Simulation summary

Compound & Symmetry & Method & Result \\
\hline
TlY$_{2}$CuSe$_{4}$ & Cmcm, #63 & r2SCAN+rVV10 & magnitude of e²qQ/h at the Cu site 12.4 MHz; highest nuclear quadrupole resonance frequency of copper 7.04 MHz \\
Rb2BeAsH & P21/m & r2SCAN+rVV10 & magnitude of e²qQ/h at the As site 35.9 MHz; highest nuclear quadrupole resonance frequency of arsenic 19.7 MHz; V$_{zz}$(H) 0.75 ×10²¹ V/m²; quadrupole asymmetry parameter for hydrogen 0.16; magnitude of e²qQ/h at the H site 0.052 MHz; highest nuclear quadrupole resonance frequency of hydrogen 0.041 MHz \\
CsRbBe$_{2}$As$_{2}$ & Cm, #8 & r2SCAN+rVV10 & magnitude of e²qQ/h at the Rb site 9.04 MHz; highest nuclear quadrupole resonance frequency of rubidium 4.54 MHz \\
Pt$_{7}$CuBi$_{2}$Sb$_{2}$ & I4/mmm, #139 & r²SCAN & magnitude of e²qQ/h at the Bi site 131 MHz; highest nuclear quadrupole resonance frequency of bismuth 21.8 MHz; V$_{zz}$(Sb) -19.1 ×10²¹ V/m²; quadrupole asymmetry parameter for antimony 0.00; magnitude of e²qQ/h at the Sb site 251 MHz; highest nuclear quadrupole resonance frequency of antimony 75.2 MHz \\
ScZnSn & P6$_{3}$/mmc, #194 & r²SCAN & magnitude of e²qQ/h at the Zn site 8.42 MHz; highest nuclear quadrupole resonance frequency of zinc 2.53 MHz; V$_{zz}$(Sn) 2.74 ×10²¹ V/m²; quadrupole asymmetry parameter for tin 0.00 \\
K$_{2}$GeI$_{2}$Cl$_{2}$ & I4/mmm, #139 & r2SCAN+rVV10 & magnitude of e²qQ/h at the Ge site 19.7 MHz; highest nuclear quadrupole resonance frequency of germanium 3.29 MHz; V$_{zz}$(I) 22.4 ×10²¹ V/m²; quadrupole asymmetry parameter for iodine 0.00; magnitude of e²qQ/h at the I site 372 MHz; highest nuclear quadrupole resonance frequency of iodine 112 MHz \\
CaCoIrP$_{2}$ & I$\bar{4}$m2, #119 & r²SCAN & magnitude of e²qQ/h at the Co site 16.3 MHz; highest nuclear quadrupole resonance frequency of cobalt 3.50 MHz; V$_{zz}$(P) 4.53 ×10²¹ V/m²; quadrupole asymmetry parameter for phosphorus 0.02 \\
ScVTe$_{2}$O$_{8}$ & P2$_{1}$/c, #14 & r2SCAN+rVV10 & magnitude of e²qQ/h at the V site 3.63 MHz; highest nuclear quadrupole resonance frequency of vanadium 0.722 MHz \\
CaPtO3 & R-3 & r²SCAN & magnitude of e²qQ/h at the O site 8.20 MHz; highest nuclear quadrupole resonance frequency of oxygen 2.31 MHz \\
TiPd$_{2}$Al$_{3}$ & P4/mmm, #123 & r²SCAN & magnitude of e²qQ/h at the Pd site 35.9 MHz; highest nuclear quadrupole resonance frequency of palladium 10.8 MHz \\
RbOH & Cmc21 & r²SCAN & magnitude of e²qQ/h at the O site 7.59 MHz; highest nuclear quadrupole resonance frequency of oxygen 2.28 MHz; V$_{zz}$(H) 3.98 ×10²¹ V/m²; quadrupole asymmetry parameter for hydrogen 0.00; magnitude of e²qQ/h at the H site 0.275 MHz; highest nuclear quadrupole resonance frequency of hydrogen 0.206 MHz \\
Tl2(SH)Br & P21/m & r2SCAN+rVV10 & magnitude of e²qQ/h at the S site 25.2 MHz; highest nuclear quadrupole resonance frequency of sulfur 12.6 MHz; V$_{zz}$(Br) 6.19 ×10²¹ V/m²; quadrupole asymmetry parameter for bromine 0.50; magnitude of e²qQ/h at the Br site 46.2 MHz; highest nuclear quadrupole resonance frequency of bromine 24.1 MHz \\
LaRh$_{2}$ZnSi & P4/nmm, #129 & r²SCAN & magnitude of e²qQ/h at the Zn site 0.794 MHz; highest nuclear quadrupole resonance frequency of zinc 0.238 MHz; V$_{zz}$(Si) -1.75 ×10²¹ V/m²; quadrupole asymmetry parameter for silicon 0.00 \\
Cu$_{2}$MgSnS$_{4}$ & I$\bar{4}$2m, #121 & r²SCAN & magnitude of e²qQ/h at the S site 19.7 MHz; highest nuclear quadrupole resonance frequency of sulfur 9.88 MHz \\
Ti$_{2}$Pt$_{9}$Sb & P4/mmm, #123 & r²SCAN & magnitude of e²qQ/h at the Sb site 50.9 MHz; highest nuclear quadrupole resonance frequency of antimony 15.3 MHz \\
C4H6N4O2 & Cmcm & r2SCAN+rVV10 & magnitude of e²qQ/h at the N site 4.50 MHz; highest nuclear quadrupole resonance frequency of nitrogen 3.70 MHz \\
RbErZnTe3 & Cmcm & r2SCAN+rVV10 & magnitude of e²qQ/h at the Zn site 7.76 MHz; highest nuclear quadrupole resonance frequency of zinc 2.18 MHz \\
Cs2NaTaSe4 & Fddd & r2SCAN+rVV10 & magnitude of e²qQ/h at the Na site 2.77 MHz; highest nuclear quadrupole resonance frequency of sodium 1.39 MHz; V$_{zz}$(Ta) -2.95 ×10²¹ V/m²; quadrupole asymmetry parameter for tantalum 0.62; magnitude of e²qQ/h at the Ta site 226 MHz; highest nuclear quadrupole resonance frequency of tantalum 46.6 MHz \\
La2Cu4Sn3Ge & P-4m2 & r²SCAN & magnitude of e²qQ/h at the Ge site 55.2 MHz; highest nuclear quadrupole resonance frequency of germanium 9.21 MHz \\
Rb$_{2}$LiBO$_{3}$ & C2, #5 & r²SCAN & magnitude of e²qQ/h at the B site 2.54 MHz; highest nuclear quadrupole resonance frequency of boron 1.27 MHz \\
Ti$_{2}$Ru & I4/mmm, #139 & r²SCAN & magnitude of e²qQ/h at the Ru site 5.12 MHz; highest nuclear quadrupole resonance frequency of ruthenium 1.54 MHz \\
CaSc$_{2}$Mg$_{3}$ & P4/mmm, #123 & r²SCAN & magnitude of e²qQ/h at the Sc site 5.62 MHz; highest nuclear quadrupole resonance frequency of scandium 1.21 MHz \\
LiSr$_{2}$ScSi$_{2}$ & Ibam, #72 & r²SCAN & magnitude of e²qQ/h at the Sr site 12.8 MHz; highest nuclear quadrupole resonance frequency of strontium 2.12 MHz; V$_{zz}$(Sc) -2.47 ×10²¹ V/m²; quadrupole asymmetry parameter for scandium 0.65; magnitude of e²qQ/h at the Sc site 13.1 MHz; highest nuclear quadrupole resonance frequency of scandium 2.69 MHz \\
Mg$_{2}$VSbO$_{6}$ & R3, #146 & r²SCAN & magnitude of e²qQ/h at the Sb site 3.73 MHz; highest nuclear quadrupole resonance frequency of antimony 1.12 MHz \\